Calculations on an unsaturated bond on a Si atom bonded to three O atoms, close to the interface of SiO2 on Si0.75Ge0.25(001) strained to match Si (3.6 Å into the amorphous SiO2 from interface 2, total charge 0, reaction: Si• + HF → Si-F + H) with LC-ωPBE + transition-state theory with a kT/h prefactor (remark: one path at one site in one model; the released atom ends up bonded, not free; not checked against measurements) yield a common logarithm of the forward rate coefficient in s⁻¹, with zero-point correction, at 125 °C of 1.6 and a common logarithm of the forward rate coefficient in s⁻¹, with zero-point correction, at 400 °C of 6.4.

Calculations on a Si dangling bond (backed by three O) near the interface of SiO2 on Si(001) under 1.5% biaxial tension (3.6 Å into the amorphous SiO2 from interface 2, total charge 0, reaction: Si• + H2 → Si-H + H) with RPBE + transition-state theory with a kT/h prefactor (remark: one path at one site in one model; the same calculation in HSE06 missed its lab check) yield a common logarithm of the forward rate coefficient in s⁻¹, with zero-point correction, at 125 °C of 7.5 and a common logarithm of the forward rate coefficient in s⁻¹, with zero-point correction, at 400 °C of 9.9.

With HSE06 + transition-state theory with a kT/h prefactor, we obtain for O-vacancy defect near the interface of an amorphous HfO2 film on amorphous In3GaZn2O8 (2.8 Å into the amorphous In3GaZn2O8 from interface 2, total charge +2, reaction: H in the O vacancy + H on a nearby anion → the vacancy + H2) (remark: one path at one site in one model; the reactants have a lower arrangement; not checked against measurements) a common logarithm of the forward rate coefficient in s⁻¹, with zero-point correction, at 125 °C of 5.7 and a common logarithm of the forward rate coefficient in s⁻¹, with zero-point correction, at 400 °C of 8.9.

With r2SCAN+rVV10 + transition-state theory with a kT/h prefactor, we obtain for an Si2=N• dangling bond near the Si3N4/Si(001) interface (1.6 Å into the amorphous Si3N4 from interface 2, total charge 0, reaction: N• + H2 → N-H + H) (remark: one path at one site in one model; the bonds that change differ from those named; the released atom ends up bonded, not free; a carrier stays in the bands, so the reacting atoms have another charge; not checked against measurements) a common logarithm of the forward rate coefficient in s⁻¹, with zero-point correction, at 125 °C of 10.9, a common logarithm of the forward rate coefficient in s⁻¹, with zero-point correction, at 400 °C of 11.9, a log10 k_−1 (k_−1 in s⁻¹, reverse step, ZPE-corrected) at 125 °C of 7.6 and a log10 k_−1 (k_−1 in s⁻¹, reverse step, ZPE-corrected) at 400 °C of 10.0.

Calculations on O-vacancy defect near the interface of an amorphous Al2O3 film on amorphous In3GaZn2O8 (2.1 Å into the amorphous Al2O3 from interface 2, total charge +2, reaction: H in the O vacancy + H on a nearby anion → the vacancy + H2) with r2SCAN + transition-state theory with a kT/h prefactor (remark: one path at one site in one model; the reactants have a lower arrangement; not checked against measurements) yield a common logarithm of the forward rate coefficient in s⁻¹, with zero-point correction, at 125 °C of 5.1 and a common logarithm of the forward rate coefficient in s⁻¹, with zero-point correction, at 400 °C of 8.5.

With HSE06 + transition-state theory with a kT/h prefactor, we obtain for V_O near the Si4O5N2/Si(001) interface (1.9 Å into the amorphous Si4O5N2 from interface 1, total charge 0, reaction: among the atoms of Si-Si + H2O, a step that breaks Si-Si and O-H and forms Si-H and Si-H) (remark: one path at one site in one model; a more direct path may be much lower; not checked against measurements) a common logarithm of the forward rate coefficient in s⁻¹, with zero-point correction, at 125 °C of 2.4, a common logarithm of the forward rate coefficient in s⁻¹, with zero-point correction, at 400 °C of 6.9, a log10 k_−1 (k_−1 in s⁻¹, reverse step, ZPE-corrected) at 125 °C of 5.1 and a log10 k_−1 (k_−1 in s⁻¹, reverse step, ZPE-corrected) at 400 °C of 8.5.

Calculations on a Si dangling bond back-bonded to two Si atoms and one O atom near the interface of the HfO2/nitrided SiO2/Si(001) stack (0.4 Å into the Si from interface 1, the upper (001) face of Si against SiO2, total charge 0, reaction: Si• + H2 → Si-H + H) with HISS + transition-state theory with a kT/h prefactor (remark: one path at one site in one model; the released atom ends up bonded, not free; the same calculation in HSE06 missed its lab check) yield a common logarithm of the forward rate coefficient in s⁻¹, with zero-point correction, at 125 °C of 3.7 and a common logarithm of the forward rate coefficient in s⁻¹, with zero-point correction, at 400 °C of 7.7.

Calculations on a Ge dangling bond backed by two Si and one Ge near the interface of SiO2 on relaxed Si0.25Ge0.75(001) (1.4 Å into the Si0.25Ge0.75 from interface 1, total charge 0, reaction: Ge• + HF → Ge-F + H) with r2SCAN + transition-state theory with a kT/h prefactor (remark: one path at one site in one model; the released atom ends up bonded, not free; not checked against measurements) yield a common logarithm of the forward rate coefficient in s⁻¹, with zero-point correction, at 125 °C of -5.2, a common logarithm of the forward rate coefficient in s⁻¹, with zero-point correction, at 400 °C of 2.4, a log10 k_−1 (k_−1 in s⁻¹, reverse step, ZPE-corrected) at 125 °C of -2.5 and a log10 k_−1 (k_−1 in s⁻¹, reverse step, ZPE-corrected) at 400 °C of 4.0.

With HISS + transition-state theory with a kT/h prefactor, we obtain for O-vacancy defect near the interface of an amorphous HfO2 film on amorphous InGaZnO4 (5.7 Å into the amorphous HfO2 from interface 1, total charge +2, reaction: H in the O vacancy + H on a nearby anion → the vacancy + H2) (remark: one path at one site in one model; the reactants have a lower arrangement; not checked against measurements) a common logarithm of the forward rate coefficient in s⁻¹, with zero-point correction, at 125 °C of 6.8 and a common logarithm of the forward rate coefficient in s⁻¹, with zero-point correction, at 400 °C of 9.5.

With HSE06 + transition-state theory with a kT/h prefactor, we obtain for near-interface V_O, a-Al2O3 on bixbyite In2O3(001) (4.7 Å into the bixbyite In2O3 from interface 1, total charge +1, reaction: H in the O vacancy → the vacancy + H on a nearby anion) (remark: one path at one site in one model; not checked against measurements) a common logarithm of the forward rate coefficient in s⁻¹, with zero-point correction, at 125 °C of -6.9, a common logarithm of the forward rate coefficient in s⁻¹, with zero-point correction, at 400 °C of 1.4, a log10 k_−1 (k_−1 in s⁻¹, reverse step, ZPE-corrected) at 125 °C of 3.8 and a log10 k_−1 (k_−1 in s⁻¹, reverse step, ZPE-corrected) at 400 °C of 7.8.

With r2SCAN + transition-state theory with a kT/h prefactor, we obtain for a regular O atom near the interface of amorphous SiO2 on amorphous InGaZnO4 (1.3 Å into the amorphous InGaZnO4 from interface 1, total charge +1, reaction: O-H → H on another O, sought towards the channel's middle) (remark: one path at one site in one model; may include a change elsewhere in the stack; not checked against measurements) a common logarithm of the forward rate coefficient in s⁻¹, with zero-point correction, at 125 °C of 3.7, a common logarithm of the forward rate coefficient in s⁻¹, with zero-point correction, at 400 °C of 7.7, a log10 k_−1 (k_−1 in s⁻¹, reverse step, ZPE-corrected) at 125 °C of 7.9 and a log10 k_−1 (k_−1 in s⁻¹, reverse step, ZPE-corrected) at 400 °C of 10.2.

With HISS + transition-state theory with a kT/h prefactor, we obtain for a Ga dangling bond (backed by three As) near the interface of HfO2 on GaAs(110) (1.0 Å into the GaAs from interface 2, the lower (110) face of GaAs against HfO2, total charge +1, reaction: Ga-H + H in a bond of the channel → bare Ga + H2) (remark: one path at one site in one model; the bonds that change differ from those named; not checked against measurements) a common logarithm of the forward rate coefficient in s⁻¹, with zero-point correction, at 125 °C of -2.2, a common logarithm of the forward rate coefficient in s⁻¹, with zero-point correction, at 400 °C of 4.2, a log10 k_−1 (k_−1 in s⁻¹, reverse step, ZPE-corrected) at 125 °C of 3.3 and a log10 k_−1 (k_−1 in s⁻¹, reverse step, ZPE-corrected) at 400 °C of 7.5.

Calculations on a Si dangling bond (backed by three C) near the interface of SiO2 on the polar faces of 4H-SiC (0.8 Å into the 4H-SiC from interface 1, the Si face, (0001), of 4H-SiC against SiO2, total charge 0, reaction: Si• + HF → Si-F + H) with HISS + transition-state theory with a kT/h prefactor (remark: one path at one site in one model; the released atom ends up bonded, not free; more than one step, with one saddle converged; not checked against measurements) yield a common logarithm of the forward rate coefficient in s⁻¹, with zero-point correction, at 125 °C of -2.0, a common logarithm of the forward rate coefficient in s⁻¹, with zero-point correction, at 400 °C of 4.3, a log10 k_−1 (k_−1 in s⁻¹, reverse step, ZPE-corrected) at 125 °C of -27.0 and a log10 k_−1 (k_−1 in s⁻¹, reverse step, ZPE-corrected) at 400 °C of -10.5.

Calculations on an O vacancy near the interface of amorphous HfO2 on amorphous In2O3 (0.6 Å into the amorphous In2O3 from interface 1, total charge 0, reaction: the O vacancy + H2 → 2 H on its cations) with r2SCAN+rVV10 + transition-state theory with a kT/h prefactor (remark: one path at one site in one model; not checked against measurements) yield a common logarithm of the forward rate coefficient in s⁻¹, with zero-point correction, at 125 °C of 0.6, a common logarithm of the forward rate coefficient in s⁻¹, with zero-point correction, at 400 °C of 5.9, a log10 k_−1 (k_−1 in s⁻¹, reverse step, ZPE-corrected) at 125 °C of 1.0 and a log10 k_−1 (k_−1 in s⁻¹, reverse step, ZPE-corrected) at 400 °C of 6.1.

With HSE06 + transition-state theory with a kT/h prefactor, we obtain for regular network Al-O bond near the interface of a-InGaZnO4 with an a-Al2O3 overlayer (0.3 Å into the amorphous InGaZnO4 from interface 1, total charge 0, reaction: among the atoms of Al-O + H2, a step that breaks In-O, Zn-O, Zn-O and H-H and forms Zn-O, Zn-H, Zn-O and O-H) (remark: one path at one site in one model; a more direct path may be much lower; not checked against measurements) a common logarithm of the forward rate coefficient in s⁻¹, with zero-point correction, at 125 °C of -9.5, a common logarithm of the forward rate coefficient in s⁻¹, with zero-point correction, at 400 °C of -0.1, a log10 k_−1 (k_−1 in s⁻¹, reverse step, ZPE-corrected) at 125 °C of 1.9 and a log10 k_−1 (k_−1 in s⁻¹, reverse step, ZPE-corrected) at 400 °C of 6.7.

Calculations on an N vacancy near the interface of a Si3N4 layer on the polar faces of Al0.25Ga0.75N (1.4 Å into the Al0.25Ga0.75N from interface 1, the metal face, (0001), of Al0.25Ga0.75N against Si3N4, total charge +2, reaction: H in the N vacancy → the vacancy + H on a nearby anion) with r2SCAN + transition-state theory with a kT/h prefactor (remark: one path at one site in one model; not checked against measurements) yield a common logarithm of the forward rate coefficient in s⁻¹, with zero-point correction, at 125 °C of -15.5 and a common logarithm of the forward rate coefficient in s⁻¹, with zero-point correction, at 400 °C of -3.7.

With HISS + transition-state theory with a kT/h prefactor, we obtain for an unsaturated Si bond (backing atoms Ge, Ge, Si) in the vicinity of the boundary between HfO2/SiO2 and Si0.75Ge0.25(001) constrained to the Si in-plane lattice parameter (0.6 Å into the Si0.75Ge0.25 from interface 4, the lower (001) face of Si0.75Ge0.25 against SiO2, total charge 0, reaction: Si-H → H in one of that atom's back bonds) (remark: one path at one site in one model; the same calculation in HSE06 missed its lab check) a common logarithm of the forward rate coefficient in s⁻¹, with zero-point correction, at 125 °C of -8.3, a common logarithm of the forward rate coefficient in s⁻¹, with zero-point correction, at 400 °C of 0.6, a log10 k_−1 (k_−1 in s⁻¹, reverse step, ZPE-corrected) at 125 °C of 9.8 and a log10 k_−1 (k_−1 in s⁻¹, reverse step, ZPE-corrected) at 400 °C of 11.3.

With r2SCAN+rVV10 + transition-state theory with a kT/h prefactor, we obtain for a silicon dangling bond back-bonded to three silicon atoms near the interface of HfO2 with Si(001) (0.6 Å into the Si from interface 1, the upper (001) face of Si against HfO2, total charge 0, reaction: Si• + H2 → Si-H + H) (remark: one path at one site in one model; the released atom ends up bonded, not free; the same calculation in HSE06 missed its lab check) a common logarithm of the forward rate coefficient in s⁻¹, with zero-point correction, at 125 °C of 1.7, a common logarithm of the forward rate coefficient in s⁻¹, with zero-point correction, at 400 °C of 6.5, a log10 k_−1 (k_−1 in s⁻¹, reverse step, ZPE-corrected) at 125 °C of 5.6 and a log10 k_−1 (k_−1 in s⁻¹, reverse step, ZPE-corrected) at 400 °C of 8.8.

With HISS + transition-state theory with a kT/h prefactor, we obtain for regular O atom near the a-HfO2/a-InGa3Zn2O8 interface (0.9 Å into the amorphous HfO2 from interface 2, total charge +1, reaction: O-H → H on another O, sought towards the channel's middle) (remark: one path at one site in one model; the reactants have a lower arrangement; not checked against measurements) a common logarithm of the forward rate coefficient in s⁻¹, with zero-point correction, at 125 °C of 6.8 and a common logarithm of the forward rate coefficient in s⁻¹, with zero-point correction, at 400 °C of 9.5.

With r2SCAN+rVV10 + transition-state theory with a kT/h prefactor, we obtain for an As dangling bond (back-bonded to two Ga) near the Al2O3/As-terminated GaAs(001) interface (0.7 Å into the GaAs from interface 1, the upper As-terminated (001) face of GaAs against Al2O3, total charge 0, reaction: As• + H2 → As-H + H) (remark: one path at one site in one model; a route with other bond changes is lower; the released atom ends up bonded, not free; not checked against measurements) a common logarithm of the forward rate coefficient in s⁻¹, with zero-point correction, at 125 °C of 8.5 and a common logarithm of the forward rate coefficient in s⁻¹, with zero-point correction, at 400 °C of 10.5.

Calculations on regular network Hf-O bond near the interface of a-SiO2 with an a-HfO2 overlayer (2.1 Å into the amorphous HfO2 from interface 1, total charge 0, reaction: Hf-O + HF → Hf-F + H-O) with HISS + transition-state theory with a kT/h prefactor (remark: one path at one site in one model; not checked against measurements) yield a common logarithm of the forward rate coefficient in s⁻¹, with zero-point correction, at 125 °C of -1.9 and a common logarithm of the forward rate coefficient in s⁻¹, with zero-point correction, at 400 °C of 4.4.

With HSE06 + transition-state theory with a kT/h prefactor, we obtain for a silicon dangling bond back-bonded to three silicon atoms near the interface of Al2O3 with Si(001) (0.9 Å into the Si from interface 1, the upper (001) face of Si against Al2O3, total charge 0, reaction: Si-H + H2O → Si-OH + H2) (remark: one path at one site in one model; a route with other bond changes is lower; an end point may not be fully relaxed; more than one step, with one saddle converged; not checked against measurements) a common logarithm of the forward rate coefficient in s⁻¹, with zero-point correction, at 125 °C of 7.0 and a common logarithm of the forward rate coefficient in s⁻¹, with zero-point correction, at 400 °C of 9.6.

Calculations on a regular O atom near the interface of amorphous Al2O3 on amorphous InGaZn4O7 (0.1 Å into the amorphous Al2O3 from interface 1, total charge +1, reaction: O-H → H on another O, sought towards the channel's middle) with HSE06 + transition-state theory with a kT/h prefactor (remark: one path at one site in one model; not checked against measurements) yield a common logarithm of the forward rate coefficient in s⁻¹, with zero-point correction, at 125 °C of 10.9, a common logarithm of the forward rate coefficient in s⁻¹, with zero-point correction, at 400 °C of 12.0, a log10 k_−1 (k_−1 in s⁻¹, reverse step, ZPE-corrected) at 125 °C of 9.9 and a log10 k_−1 (k_−1 in s⁻¹, reverse step, ZPE-corrected) at 400 °C of 11.4.

With r2SCAN+rVV10 + transition-state theory with a kT/h prefactor, we obtain for a regular Ga-O bond near the interface of amorphous SiO2 on β-Ga2O3(010) (1.5 Å into the β-Ga2O3 from interface 1, total charge 0, reaction: Ga-O + H2 → Ga-H + H-O) (remark: one path at one site in one model; not checked against measurements) a common logarithm of the forward rate coefficient in s⁻¹, with zero-point correction, at 125 °C of -3.5, a common logarithm of the forward rate coefficient in s⁻¹, with zero-point correction, at 400 °C of 3.4, a log10 k_−1 (k_−1 in s⁻¹, reverse step, ZPE-corrected) at 125 °C of 4.2 and a log10 k_−1 (k_−1 in s⁻¹, reverse step, ZPE-corrected) at 400 °C of 8.0.

Calculations on an N dangling bond (backed by three Ga) near the interface of SiO2 on the polar faces of Al0.25Ga0.75N (0.9 Å into the Al0.25Ga0.75N from interface 2, the N face, (000-1), of Al0.25Ga0.75N against SiO2, total charge 0, reaction: N• + H2 → N-H + H) with r2SCAN + transition-state theory with a kT/h prefactor (remark: one path at one site in one model; a route with other bond changes is lower; a higher saddle may be missing; not checked against measurements) yield a common logarithm of the forward rate coefficient in s⁻¹, with zero-point correction, at 125 °C of -2.0, a common logarithm of the forward rate coefficient in s⁻¹, with zero-point correction, at 400 °C of 4.3, a log10 k_−1 (k_−1 in s⁻¹, reverse step, ZPE-corrected) at 125 °C of -5.7 and a log10 k_−1 (k_−1 in s⁻¹, reverse step, ZPE-corrected) at 400 °C of 2.1.

Calculations on near-interface V_O in a Hf0.5Zr0.5O2/SiO2/Si(001) heterostructure (0.1 Å into the amorphous SiO2 from interface 2, the first interface of SiO2 with Hf0.5Zr0.5O2, total charge +2, reaction: H in the O vacancy + H on a nearby anion → the vacancy + H2) with HISS + transition-state theory with a kT/h prefactor (remark: one path at one site in one model; more than one step, with one saddle converged; not checked against measurements) yield a common logarithm of the forward rate coefficient in s⁻¹, with zero-point correction, at 125 °C of 8.5, a common logarithm of the forward rate coefficient in s⁻¹, with zero-point correction, at 400 °C of 10.5, a log10 k_−1 (k_−1 in s⁻¹, reverse step, ZPE-corrected) at 125 °C of -4.0 and a log10 k_−1 (k_−1 in s⁻¹, reverse step, ZPE-corrected) at 400 °C of 3.1.

Calculations on V_O near the m-ZrO2(001)/a-SiO2 interface (0.2 Å into the monoclinic ZrO2 from interface 1, total charge +1, reaction: H in the O vacancy → the vacancy + H on a nearby anion) with r2SCAN + transition-state theory with a kT/h prefactor (remark: one path at one site in one model; a route with other bond changes is lower; not checked against measurements) yield a common logarithm of the forward rate coefficient in s⁻¹, with zero-point correction, at 125 °C of -16.9, a common logarithm of the forward rate coefficient in s⁻¹, with zero-point correction, at 400 °C of -4.5, a log10 k_−1 (k_−1 in s⁻¹, reverse step, ZPE-corrected) at 125 °C of 7.1 and a log10 k_−1 (k_−1 in s⁻¹, reverse step, ZPE-corrected) at 400 °C of 9.7.

With HISS + transition-state theory with a kT/h prefactor, we obtain for a silicon dangling bond back-bonded to three nitrogen atoms near the interface of Si3N4 on polar GaN faces (5.1 Å into the amorphous Si3N4 from interface 2, the N face, (000-1), of GaN against Si3N4, total charge 0, reaction: Si• + NH3 → Si-NH2 + H) (remark: one path at one site in one model; the bonds that change differ from those named; the released atom ends up bonded, not free; a carrier stays in the bands, so the reacting atoms have another charge; not checked against measurements) a common logarithm of the forward rate coefficient in s⁻¹, with zero-point correction, at 125 °C of 3.3, a common logarithm of the forward rate coefficient in s⁻¹, with zero-point correction, at 400 °C of 7.4, a log10 k_−1 (k_−1 in s⁻¹, reverse step, ZPE-corrected) at 125 °C of 3.0 and a log10 k_−1 (k_−1 in s⁻¹, reverse step, ZPE-corrected) at 400 °C of 7.3.

Calculations on O-vacancy defect near the interface of an amorphous HfO2 film on amorphous Al2O3 (5.5 Å into the amorphous HfO2 from interface 1, total charge +1, reaction: H in the O vacancy → the vacancy + H on a nearby anion) with r2SCAN + transition-state theory with a kT/h prefactor (remark: one path at one site in one model; not checked against measurements) yield a common logarithm of the forward rate coefficient in s⁻¹, with zero-point correction, at 125 °C of -25.7, a common logarithm of the forward rate coefficient in s⁻¹, with zero-point correction, at 400 °C of -9.7, a log10 k_−1 (k_−1 in s⁻¹, reverse step, ZPE-corrected) at 125 °C of 3.0 and a log10 k_−1 (k_−1 in s⁻¹, reverse step, ZPE-corrected) at 400 °C of 7.3.

Calculations on O-vacancy defect near the interface of an amorphous Al2O3 film on amorphous InGa3Zn2O8 (5.1 Å into the amorphous Al2O3 from interface 2, total charge 0, reaction: the O vacancy + H2 → 2 H on its cations) with RPBE + transition-state theory with a kT/h prefactor (remark: one path at one site in one model; the reactants have a lower arrangement; not checked against measurements) yield a common logarithm of the forward rate coefficient in s⁻¹, with zero-point correction, at 125 °C of 3.3 and a common logarithm of the forward rate coefficient in s⁻¹, with zero-point correction, at 400 °C of 7.5.

Calculations on O-vacancy defect near the interface of an amorphous Al2O3 film on amorphous SiO2 (2.6 Å into the amorphous Al2O3 from interface 1, total charge +1, reaction: H in the O vacancy → the vacancy + H on a nearby anion) with r2SCAN + transition-state theory with a kT/h prefactor (remark: one path at one site in one model; not checked against measurements) yield a common logarithm of the forward rate coefficient in s⁻¹, with zero-point correction, at 125 °C of -31.5 and a common logarithm of the forward rate coefficient in s⁻¹, with zero-point correction, at 400 °C of -13.2.

Calculations on O-vacancy defect near the interface of an amorphous HfO2 film on amorphous InGaZn4O7 (0.1 Å into the amorphous InGaZn4O7 from interface 2, total charge +2, reaction: H in the O vacancy + H on a nearby anion → the vacancy + H2) with r2SCAN + transition-state theory with a kT/h prefactor (remark: one path at one site in one model; not checked against measurements) yield a common logarithm of the forward rate coefficient in s⁻¹, with zero-point correction, at 125 °C of 2.4 and a common logarithm of the forward rate coefficient in s⁻¹, with zero-point correction, at 400 °C of 6.9.